Calculated properties

Formula	Case	Theory	Remark	¹⁷O quadrupolar coupling constant C_Q [MHz]
low-density amorphous InGaZnO4 (4.75 g/cm³)	O atom (bonded to 1 In, 1 Ga and 1 Zn at 1.84 to 2.09 Å) (the higher in coupling of 2 such), melt-quench model no. 2, without defects	r2SCAN with semicore states	such values missed their lab check; a learned potential made the glass	4.39